Computed values

Task: estimate the rev-vdW-DF2//r2SCAN+rVV10 result for iPrCpH adsorbed on α-cristobalite SiO2(101) with 4.9 single silanols per nm² (coverage 0.61 × 10¹⁴ cm⁻², molecular state) (remark: the same calculation in r2SCAN+rVV10 missed its lab check).
Answer: adsorption energy (negative if bound) -0.70 eV